Simulation summary

- iron (Fm-3m), (001) slab, slab thickness = 5.1 Å: DFT-PBEsol (remark: doubtful) work function φ 5.08 eV [experiment: Fe (bcc, Im-3m): work function = 4.68 eV (single crystal, (001) face)]